First-principles data

Cl3HOTl4 (space group P1, triclinic) by r2SCAN -> E_f -1.06 eV per atom